First-principles data

Formula; Space group; Method; Result
hexagonal VZn2; P6/mmm; PBE; "theoretical density 6.93 g cm⁻³; ΔE vs. competing phases 86 meV atom⁻¹; cohesive energy E_c 2.50 eV/atom; Fermi-level density of states 0.72 per eV per atom"
rhombohedral LaOF; R-3m; HSE06; calculated E_g 5.85 eV